Simulation summary

DFT (LDA) run on Ruddlesden-Popper Ca4Ti3O10, (001) film at +2% biaxial strain, space group Pc, the ideal Ruddlesden-Popper cell's axes a ≤ b (remark: the same calculation in r2SCAN+rVV10 missed its lab check; the Ruddlesden-Popper cell can't hold tilts that may lower it; the cell is polar, so this may be a frozen ferroelectric's response; r2SCAN+rVV10 missed a lab check of how strain shifts anatase's soft mode) finished: soft-mode frequency ωs in the a direction = 64 cm-1, soft-mode frequency ωs in the b direction = 64 cm-1, c-axis soft-mode frequency = 353 cm-1, proportion of the ionic dielectric response along a arising from the soft phonon = 0.17, relative contribution of the soft mode to the lattice dielectric constant along b = 0.17, fractional soft-mode contribution to ε_ion along c = 0.22
DFT-r2SCAN run on interstitial C near the interface of nitrided SiO2 on the polar faces of 4H-SiC, 1.8 Å into the amorphous SiO2 from interface 1, the Si face, (0001), of 4H-SiC against nitrided SiO2, bonded to 1 C + 1 H at charge +2, bonded to 1 C + 2 Si at charge -2 (remark: one site in one model; shallow levels aren't counted; its rebonding leaves an atom further out short of a bond; the defect moves or rebonds away from this site) finished: stable charge state at the VBM of 4H-SiC = 2 e, q(EF = EC), 4H-SiC = 0.00 e
r2SCAN+rVV10 run on wurtzite Zn0.67Mg0.33O with Si on 4.17% of the cation sites and compensating vacancies on 4.17% of the cation sites, stress-free, one quasi-random Zn28Mg16Si2O48 cell finished: average Z*_Born(O) for directions perpendicular to c = -1.93 e, average cc component of the Born effective charge tensor of O = -1.99 e
RPBE on r2SCAN geometries run on AlN2Ti (space group #141), Nb atom occupying an Al lattice site, ordered alloy (remark: not checked against measurements) finished: solution energy of Nb relative to bulk Nb and bulk Al = -0.31 eV
DD-PBE0 on HSE06 geometries run on wurtzite GaN, Li atom occupying a Ga lattice site paired with a Mg atom occupying a Ga lattice site, charge -1, spin 1, about Cs symmetry, nucleus: Ga with 4 N at 1.92 to 1.96 Å, 1.92 Å from the atom with the most spin, mean of 2 alike finished: ⁶⁹Ga quadrupolar coupling constant CQ = 10.1 MHz, local spin population from Voronoi analysis = -0.004 electrons
r2SCAN+rVV10 run on polar orthorhombic (Pca21) ZrO2 with La on 12.5% of the cation sites and W on 6.25% of the cation sites, mechanically free, single Zr26La4W2O64 SQS, monodomain, long axis as 1, polarization as 3, sign of P taken from the fluorite reference (remark: not checked against measurements) finished: stiffness matrix element C11 = 279 GPa, stiffness matrix element C22 = 326 GPa, stiffness matrix element C33 = 326 GPa, stiffness matrix element C23 = 124 GPa, stiffness matrix element C13 = 94 GPa, stiffness matrix element C12 = 117 GPa
DLPNO-CCSD(T)/CBS//B3LYP-D4 plus ωB97M-V/SMD solvation run on Si–Ge bond cleavage in SiH2(GeH3)-GeH3 (a cluster model of SiGe) by F⁻ in aqueous solution, no added explicit waters, c(etchant) = 1 mol dm⁻³, via an associative pathway (remark: this method missed its lab check; with so few waters the separated reactants lie too high, so the etchant seems too reactive) finished: ΔG of the reactant complex vs. separated reactants (25 °C) = 16.6 kJ mol⁻¹, ΔG(INT) vs. separated reactants (adduct, 25 °C) = -35.5 kJ mol⁻¹, relative free energy of the product complex (PC) at 25 °C, with the sum of the isolated reactants set to zero = -16.4 kJ mol⁻¹
r2SCAN+rVV10 on rev-vdW-DF2 geometries run on clean Rh(111) single-crystal surface, ordered monolayer of the phosphonic acid C10H6F17O3P (R-PO(OH)2 → RPO3* + H2, R = 1H,1H,2H,2H-perfluorodecyl), molecular coverage 3.22 nm⁻², 2 per periodic cell (remark: this kind of calculation missed its lab check; such changes were mostly too negative) finished: coating-induced work function change = 1.24 eV
r2SCAN on HSE06 geometries run on monoclinic O2Zr (space group #14), F atom occupying an O lattice site paired with an interstitial F atom, charge -1, spin 1/2, on the O site with 3 Zr at a mean 2.09 Å, about C1 symmetry, nucleus: Zr with 7 O at 2.07 to 2.32 Å, 3.37 Å from the atom with the most spin finished: local spin population from Voronoi analysis = 0.087 electrons
r2SCAN+rVV10//rev-vdW-DF2 run on reaction Ir(Me-amd)(CO)2* → Ir(Me-amd)(CO)* + CO* on Ir(111) precovered with 6.2 CH3 per nm², 1.61 nm² cell, Me-amd: N,N'-dimethylacetamidinate (remark: the same calculation in rev-vdW-DF2 missed its lab check on clean surfaces' barriers) finished: barrier height from the adsorbed reactant to the transition state = 0.33 eV, transition-state level on the energy profile, with the gas-phase reactant as zero = -2.07 eV, change in apparent activation energy relative to the clean surface, both measured from the gas phase = 1.93 eV
DFT-r2SCAN run on α-quartz O2Si, S atom occupying an O lattice site paired with a Si-site vacancy, charge 0, C1 symmetry, local vibrational mode: the highest of 2, mostly of atoms other than the defect's S, in a phonon gap (remark: its lab check passed, but had no case like this; the defect's name may not fit its relaxed structure) finished: Δω_harm (³²S → ³⁴S, defect S atom) = -1.0 cm-1
DFT-r2SCAN run on alpha-quartz GeO2 (space group #152), Si atom occupying a Ge lattice site paired with a Si atom occupying a Ge lattice site, charge 0, C1 symmetry, local vibrational mode: the 3rd highest of 16 (remark: may lie within the host's longitudinal optical band) finished: kinetic energy distribution (KED) fraction for the most strongly contributing of 3 O atoms located 1.63 Å from the defect Si = 0.22, fraction of the mode's kinetic energy on an O atom 1.62 Å from the defect's Si (larger fraction of 2 such atoms) = 0.15, E_kin(atom)/E_kin(mode) for the other of the two Si atoms in the defect = 0.13, fraction of the mode's kinetic energy on an O atom 1.63 Å from the defect's Si (2nd largest fraction among 3 such atoms) = 0.12, kinetic energy distribution (KED) fraction for one of the two Si atoms in the defect = 0.09, fraction of the mode's kinetic energy on an O atom 1.62 Å from the defect's Si (smaller fraction of 2 such atoms) = 0.06
PBEsol on HSE06 geometries run on baddeleyite-type HfO2, C atom occupying an O lattice site paired with a Mg atom occupying a Hf lattice site, charge state 0, S = 1, O site with 3 Hf neighbors at 2.08 Å on average, approximate C1 symmetry (remark: the ground state is unsure) finished: N↑ − N↓ summed over all C atoms = 1.13 electrons, N↑ − N↓ summed over all Hf atoms = 0.26 electrons, N↑ − N↓ summed over all Mg atoms = 0.03 electrons, N↑ − N↓ summed over all O atoms = 0.58 electrons
DFT-r2SCAN run on cubic BN (F-43m) with Si at 6.25% of the B positions and a dopant density of 5.3 × 10²¹ /cm³, ordered doping, neutral -43m-symmetry centers, lattice parameters constrained to those of the undoped r2SCAN crystal (remark: not checked against measurements) finished: mean NN distance dNN of Si = 1.685 Å, displacement of the Si atom from its ideal lattice site = 0.00 Å, mean undoped-host bond length at the substitution site = 1.563 Å
DFT-PBEsol run on zinc-blende AsB, Ar diffusing interstitially, path: the lowest for long-range travel, charge 0 (remark: not checked against measurements) finished: Em = 1.77 eV, activation volume for migration (positive when the barrier increases with pressure) = 4.4 Å^3, strain derivative of the migration barrier for biaxial strain in the (001) plane (tensile positive), minimum over orientations = -77 meV/%, rate of change of the diffusion barrier with equibiaxial tensile strain in the (001) plane, highest value over orientations = -17 meV/%, minimum strain derivative of the migration barrier over orientations, uniaxial stress along [110] (tensile strain positive) = -116 meV/%, max. dE_m/dε over orientations (uniaxial stress ∥ [110], tensile ε > 0) = 42 meV/%
r2SCAN+rVV10 run on adsorbed Al 3-mer on clean rutile-type TiO2(110), most stable three-dimensional or standing geometry (remark: the lowest form lies wholly beneath the top layer; depends on the slab's thickness) finished: smallest Al-Al separation within the cluster = 2.57 Å, min. distance to a surface oxygen atom = 1.82 Å, total Bader charge of the cluster = 3.26 e, Hirshfeld-partitioned net spin moment on the supported cluster = 1.1 μ_B, E_adh (vs. isolated cluster at its as-adsorbed geometry, positive if bound) = 7.79 eV
HSE06 on r2SCAN+rVV10 geometries run on polar o-ZrO2 with 6.25% of the cations replaced by La and 1.56% of the O sites left vacant as compensation, film constrained in plane to the (111) net of the polar phase, biaxially strained by +3%, own lowest-energy orientation, alloy modeled by one Zr30La2O63 SQS (remark: not checked against measurements) finished: calculated energy gap (counting any defect levels) = 5.18 eV
DFT-r2SCAN run on Si2Ti (space group #70), free-standing (010) slab, 0.62 nm thick,, a the shortest and c the longest lattice parameter, 9-atomic-layer film, Si-terminated top and bottom by a cut 0.72 Å above the next Ti layer, F coverage of 4.9 atoms/nm² as an ordered layer on the top face, temperature 300 K, transport direction [100], partitioned by atomic-sphere projection finished: fraction of the ballistic conductance carried by layer 6 from the top (Si) = 2.8 %, fraction of the ballistic conductance carried by layer 7 from the top (Si) = 2.1 %, fraction of the ballistic conductance carried by layer 8 from the top (Ti) = 30.5 %, fraction of the ballistic conductance carried by layer 9 from the top (Si) = 5.7 %
HSE06//r2SCAN+rVV10 run on Ge(110):H, one H on each top Ge atom, after substituting Br for 6.6 H per nm², removal of one surface atom as GeBr2(g), 1.36 nm^2 surface supercell (remark: not checked against measurements; an upper bound) finished: lowest removal energy found among the sites, with any ligands supplied by the surface = 2.13 eV
LAK ΔSCF on r2SCAN geometries run on amorphous In-Ga-Zn oxide (In:Ga:Zn = 2:3:1), Zn atom (neighbours O at 1.88, 1.92, 1.96 and 2.13 Å; nearest metal In at 3.03 Å), defect-free, quenched sample 4 (remark: not checked against measurements; a learned potential made the glass) finished: Zn 2p core-level shift (CLS) from the mean Zn binding energy in the pristine film = 0.11 eV
r2SCAN on HSE06 geometries run on 4H-SiC (space group P63mc), interstitial Au, 4H polytype, charge 0, spin 1/2, about C1 symmetry, nucleus: C with 4 Si at 1.83 to 1.90 Å, 1.83 Å from the atom with the most spin (remark: this charge is never the stable one; in a test radical the isotropic part was over 25% off the all-electron value) finished: isotropic ¹³C hyperfine coupling constant = 36.1 MHz, dipolar part of the ¹³C hyperfine interaction, (A∥ − A_iso)/2 = 4.27 MHz
r2SCAN+rVV10 on rev-vdW-DF2 geometries run on clean Ru(0001) single-crystal surface, ordered monolayer of the phosphonic acid C12H27O3P (R-PO(OH)2 → RPO3H* + ½ H2, R = dodecyl), molecular coverage 4.54 nm⁻², 2 per periodic cell (remark: this kind of calculation missed its lab check; such changes were mostly too negative) finished: coating-induced work function change = -2.65 eV
DFT-r2SCAN run on Si→C substitution at the coincident-site-lattice interface of C54 TiSi2(001) and body-centered cubic Ta(110), solute areal density 1/(1.18 nm²), lattice-matched with 6:15 surface cells at a relative rotation of 10.7°, Ta lattice strained 1.6% and 0.2%, lattice parameters ordered a < b < c (remark: this method missed its lab check; an idealized interface, with no sites tried inside the Ta; a lower, rearranged form isn't counted; the conductor would break within itself first) finished: effect of solute on work of separation, per solute atom, Rice-Wang (positive = cohesion-enhancing, negative = embrittling), Ta-side fracture surface carrying the solute = -1.43 eV, work of separation with solute minus that without, per area (solute on the Ta side of the fracture) = -0.19 J/m²
DFT-r2SCAN run on Al3Zr (space group #139), D0₂₃ structure, (001)[110] shear, all other stresses relaxed (remark: not checked against measurements) finished: engineering shear strain at peak shear stress = 19.2 %